Within HSE06, O_i near the a-SiO2/a-InGaZnO4 interface (2.9 Å into the amorphous InGaZnO4 from interface 2, bonded to 2 O + 1 Zn at charge +2, bonded to 1 In + 1 Si + 2 Zn at charge -2) (remark: one site in one model) is found to have a net spin moment (charge state +2) of 0.00 μB, a length of the O atom's shortest bond, to O (charge state +2) of 1.407 Å and an intrinsic atomic orbital (IAO) charge of the O atom (charge state +2) of -0.06 e.
Within HSE06, an O vacancy with added N near the interface of amorphous Al2O3 on amorphous InGaZnO4 (2.4 Å into the amorphous InGaZnO4 from interface 1) (remark: one site in one model) is found to have a net spin moment (charge state +1) of 0.00 μB, a length of the N atom's shortest bond, to O (charge state +1) of 1.467 Å and an intrinsic atomic orbital (IAO) charge of the N atom (charge state +1) of -0.66 e.
Within HSE06, a Si dangling bond (backed by three O) with added OH near the interface of SiO2 on Si(001) (3.1 Å into the amorphous SiO2 from interface 1) (remark: one site in one model) is found to have a net spin moment (charge state 0) of 0.00 μB.
a C vacancy near the interface of SiO2 on 4H-SiC(11-20) (in 4H-SiC, 2.2 Å from interface 2, site coordinated by 4 Si) was studied in HSE06 (remark: one site in one model; the defect moves or rebonds away from this site), where its net spin moment (charge state 0) equals 0.00 μB and its shortest distance across the vacancy, Si-Si (charge state 0) equals 3.10 Å.
H on Te's site in free-standing monolayer 2H-MoTe2 was studied in HSE06 (remark: such sites, shapes and spins missed their lab check), where its net spin moment (charge -1) equals 2 μB, its distance from the H atom to its nearest neighbour, Mo (charge -1) equals 2.06 Å and its Bader charge of the H atom (charge -1) equals -0.43 e.
Within HSE06, an N dangling bond (backed by two Si) with added H near the interface of Si2N2O on Si(001) (4.7 Å into the amorphous Si2N2O from interface 2) (remark: one site in one model) is found to have a net spin moment (charge state 0) of 0.00 μB.
a V_O + NH complex near the a-HfO2/a-In3GaZn2O8 interface (z = 0.5 Å into amorphous In3GaZn2O8, with z = 0 at interface 1) was studied in HSE06 (remark: one site in one model; the passivant doesn't stay bonded at the defect), where its net spin moment (charge state +3) equals 1 μB and its largest Hirshfeld spin of one atom, on N (charge state +3) equals 0.55 μB.
O_i near the a-Al2O3/a-InGaZn4O7 interface (distance to interface 2 = 2.5 Å, in a-InGaZn4O7, CN(In) = 3 at q = 0, CN(In) = 3 at q = -2) was studied in HSE06 (remark: one site in one model; the defect moves or rebonds away from this site), where its net spin moment (charge state 0) equals 0.00 μB, its length of the O atom's shortest bond, to In (charge state 0) equals 2.06 Å and its intrinsic atomic orbital (IAO) charge of the O atom (charge state 0) equals -0.89 e.
Within HSE06, near-interfacial V_O defect with one F atom added, a-HfO2 on a-InGaZn4O7 (z = 0.1 Å into amorphous InGaZn4O7, with z = 0 at interface 2) (remark: one site in one model) is found to have a net spin moment (charge state +1) of 0.00 μB, a length of the F atom's shortest bond, to Hf (charge state +1) of 2.063 Å and an intrinsic atomic orbital (IAO) charge of the F atom (charge state +1) of -0.52 e.
Ag_Mo defect in a free-standing 2H-MoS2 monolayer was studied in HSE06 (remark: the spin is unsure; such sites, shapes and spins missed their lab check), where its net spin moment (charge -1) equals 4 μB.